PBEsol+DMFT run on Ga2 Ni5 Sb1 (I4/mmm, tetragonal) finished: calculated electronic band gap = 0.00 eV
HSE06 run on C2 Hf1 N3 Ti4 (R3m, rhombohedral), point defect Zr(Ti) (site 3 of 4), 1/16 substitution finished: electronic density of states near the Fermi level (within about 0.4 eV) = 0.258 states/eV per atom